Simulation summary

When SmMnCoSiC [Amm2, no. 38] is calculated with r2SCAN, the mean atomic volume is 13.9 Å3/atom.